According to harmonic transition-state theory on r2SCAN+rVV10//rev-vdW-DF2, Ir(CH2CHCH2)3* dissociation to Ir(CH2CHCH2)2(CH2CCH2)* + H* on NH/Ir(111) with 5.6 NH species/nm² (supercell area of 1.61 nm²) (remark: the same calculation in rev-vdW-DF2 missed its lab check on clean surfaces' barriers; the layer has a lower arrangement that the search missed; the search may have missed a lower arrangement of the layer; may be too fast, as any rise to the separated fragments isn't counted) has a log10 of the forward rate constant in s⁻¹ (200 °C) of 5.6, a log10 of the forward rate constant in s⁻¹ (300 °C) of 6.8 and a log10 of the forward rate constant in s⁻¹ (400 °C) of 7.7.
At the harmonic transition-state theory on RPBE//rev-vdW-DF2 level, cyclo[C(CH2)CHCHCHCH]* → cyclo[C(CH)CHCHCHCH]* + H* on Rh(100) shows a log10 of the forward rate constant in s⁻¹ (200 °C) of 3.9, a log10 of the forward rate constant in s⁻¹ (300 °C) of 5.4, a log10 of the forward rate constant in s⁻¹ (400 °C) of 6.6, a log10 of the backward rate constant in s⁻¹ (300 °C, per site at unit coverages) of 8.0 and a log10 of the reaction probability per collision from the gas (300 °C) of 0.0.